Simulation summary

| Crystal | Space group | Case | Functional | Remark | Result |
|---|---|---|---|---|---|
| NiAgPd2Au2 | P3m1 | - | hybrid DFT (HSE06) | - | net magnetic moment μ 0.17 μ_B/atom |
| Pt14VNb | No. 2 | - | hybrid DFT (HSE06) | - | calculated energy band gap 0.00 eV |
| C26H12F2N2O4 | P21/c | at 2 GPa | HSE06+D3 | - | calculated smallest valence-to-conduction band gap at the same k-point 2.313 eV |
| GaCuMgTe3 | No. 8 | - | hybrid DFT (HSE06) | - | Debye characteristic temperature from elastic data 213.5 K |
| Co7Mn | No. 225 | +1% biaxial strain in the (001) plane | DFT-PBEsol | - | ⟨σ∥⟩ (tension positive) 2.600 GPa |
| NbLiTe2 | No. 194 | - | PET-MAD-S 1.6 (machine-learned potential) | - | Voigt–Reuss–Hill shear modulus 35.14 GPa; isotropic Young's modulus in the Voigt–Reuss–Hill (VRH) scheme 85.84 GPa; C11 110.8 GPa; C12 29.08 GPa; C13 28.80 GPa; C33 74.88 GPa |
| FePt6Zn | P4/mmm | - | DFT-PBEsol | - | net magnetic moment μ 0.50 μ_B/atom |
| C22H12Se2 | No. 1 | - | r2SCAN+D3(BJ) | doubtful: the cell isn't fully relaxed | harmonic mean of the directional hole effective masses 1.640 m_e |
| NaRbPo | No. 129 | - | DFT (r2SCAN) | - | formation energy -1.09 eV per atom |
| VWCd2N4 | No. 187 | on the lattice of Cd2WMoN4 | hybrid DFT (HSE06) | - | net magnetic moment μ 0.14 μ_B/atom |
| MnBa2P2O8 | No. 12 | - | GAM | - | net magnetic moment μ 0.38 μ_B/atom |
| TaMoTiC3 | No. 12 | - | MS-PBEl | doubtful: it includes the strain energy of another functional's geometry | relative energy vs. Imm2 ordering 2.526 meV/atom |